Simulation summary

orthorhombic Au3TaSe4 [No. 44]; r²SCAN; energy relative to the ordered P-43m structure: 109.6 meV per atom
ScB3N4 [Amm2], Ima2 order; HSE06 (remark: doubtful: a label or description may not fit the structure that was computed); energy relative to the ordered P-43m structure: -224.7 meV per atom